Computed values

Crystal, Space group, Theory, Result
WS4, C2, r²SCAN+D4, largest principal effective mass of holes 19.14 m_0; vertical energy spacing from the valence band edge to the next band below 0.35 eV; average in-plane me* 0.31 m_0
CsSr2Nb3O10, P4/mmm, the Wannier-Mott model (on r²SCAN's masses and permittivity), exciton radius in the hydrogenic Wannier-Mott model 6.3 angstrom; Wannier-Mott exciton binding energy 0.266 eV